Simulation summary

crystal, space group, system, functional, result, expt.
KAlF4, "P4/mbm, No. 127", -, r2SCAN meta-GGA, optical dielectric constant calculated with r2SCAN 1.94, -
CsPt2Hg3, P6/mmm, -, r2SCAN+rVV10, V/N 25.0 Å³/atom, -
Ba2BeH6, C2, start: HSE06, G0W0 from HSE06, minimum direct energy gap E_g from HSE06-based G₀W₀ 5.68 eV; G0W0 offset of the lowest direct gap above the band gap (HSE06 starting point) 0.53 eV, -
CrMoO3, R-3, -, HSE06 hybrid DFT, ΔH_f -2.02 eV per atom, -
RbHg3Te, "P-6m2, No. 187", -, r2SCAN meta-GGA, magnetic moment 0.00 μB per atom, -
CrMnAs, F-43m, -, r2SCAN meta-GGA, ΔH_f -0.28 eV per atom, -
Cs4Pb3P4S15, "P1, No. 1", -, r2SCAN meta-GGA, density 3.62 g/cm³; ΔE vs. competing phases 48 meV per atom; cohesive energy 3.46 eV per atom, -
Mn3SnC, "R-3m, No. 166", -, DFT (PBE), magnetic moment 0.00 μB per atom, "Mn3SnC (perovskite, Pm-3m): saturation moment per atom 0.42 μB (ferromagnetic, per Mn atom)"
LaSbSiO6, "P21/m, No. 11", -, r2SCAN meta-GGA, ΔH_f -2.57 eV per atom, -
BeIn2At4, "Fd-3m, No. 227", -, HSE06 hybrid DFT, calculated energy band gap 0.81 eV, -
Pb2FeIF6, "P321, No. 150", -, r2SCAN+U, magnetic moment 0.00 μB per atom, -
CrOs, "Pm-3m, No. 221", -, r2SCAN meta-GGA, site magnetic moment (max.) 2.28 Bohr magnetons; volume magnetization μ_0M 0.88 T; magnitude of the spin polarisation of the Fermi-level density of states 91 %; FM stabilisation energy against the most favourable competing order 43 meV per magnetic atom, -
Cs2MnF5, P4/mmm, -, r2SCAN meta-GGA, B_0 23 GPa, -
Cu2MgSnS4, I-42m, -, DD-r2SCANH with spin-orbit coupling, DD-r2SCANH minimum direct gap minus fundamental gap 0.00 eV, -
ClF, "P21/c, No. 14", -, diffusion Monte Carlo on cohesion (with LDA's fixed nodes), cohesive energy E_coh from diffusion quantum Monte Carlo 1.30 eV per atom, -
RbCrCl3, "I4/mcm, No. 140", -, r2SCAN+U+rVV10, site magnetic moment (max.) 3.47 Bohr magnetons; volume magnetization μ_0M 0.38 T; magnitude of the spin polarisation of the Fermi-level density of states 100 %; FM stabilisation energy against the most favourable competing order 10 meV per magnetic atom, -
Ti5Si2C3 MAX phase, -, -, r2SCAN meta-GGA, magnetic moment 0.00 μB per atom, -
RbAuF2, I4/mcm, -, HSE06 hybrid DFT, "calculated smallest direct band-gap energy E_g,dir 4.05 eV", -
VCl2, "Pbcn, No. 60", -, r2SCAN meta-GGA, magnetic moment 0.00 μB per atom, -
Sc2SbS3I3, "P21/m, No. 11", -, r2SCAN+D4, calculated energy band gap 1.44 eV, -
Fe2CoAs, "F-43m, No. 216", -, r2SCAN meta-GGA, site magnetic moment (max.) 2.93 Bohr magnetons; volume magnetization μ_0M 1.51 T; magnitude of the spin polarisation of the Fermi-level density of states 58 %; FM stabilisation energy against the most favourable competing order 150 meV per magnetic atom, -
MgCu2-type ZrW2, -, -, r2SCAN meta-GGA, density 13.71 g/cm³; ΔE vs. competing phases -135 meV per atom; cohesive energy 7.34 eV per atom; electronic density of states at the Fermi level N(E_F) 0.39 per eV per atom, density 14.31 g/cm³ (Cu2Mg type)
RbYSe2, "R-3m, No. 166", -, r2SCAN+rVV10, "calculated smallest direct band-gap energy E_g,dir 3.07 eV", -
KAgO2, "C2/m, No. 12", -, r2SCAN meta-GGA, shear modulus 18 GPa; E 48 GPa, -